Computed values

With HSE06, we obtain for interstitial F next to interstitial H in bixbyite In2O3 [Ia-3] (charge +1, spin 1/2, about C1 symmetry, nucleus: In with 6 O at 2.09 to 2.24 Å, 2.24 Å from the atom with the most spin) (remark: the defect's images may have set the spin's place) an e²Qq/h of ¹¹⁵In of 204 MHz, an EFG asymmetry parameter η of 0.84, a net unpaired spin inside the atomic Voronoi polyhedron of -0.009 electrons, a local s-channel spin population (PAW-sphere projection) of -0.011 electrons, a p-projected spin magnetization within the atom's PAW sphere of -0.010 electrons and a d-orbital spin population in the atom's PAW sphere of 0.007 electrons.